## zinc-blende GaN (F-43m), Sn dopant on a Ga site (SnGa), 1 of 16 replaced
DFT (PBEsol) results
unit-cell edge length a: 4.541 Å
average distance from the dopant site to its 4 nearest neighbors: 2.083 Å
relative change in mean atomic volume: 2.908 %

## PtSnS2Se2 (Pm), nanosheet, 2 layers thick
HSE06@PBE results
theoretical energy band gap: 1.36 eV

## bcc In
DFT (PBE) results
unit-cell edge length a: 3.814 Å
mass density: 6.872 g/cm^3
avg. NN distance rNN: 3.303 Å
average distance between In and its 8 nearest neighbours: 3.303 Å
observed: In (I4/mmm): density = 7.362 g/cm³ (293 K)

## Tl2Pt (I4/mcm), neutral interstitial H atom (H_{i}), 24-atom supercell
DFT (r2SCAN) results
maximum host-atom displacement: 0.284 Å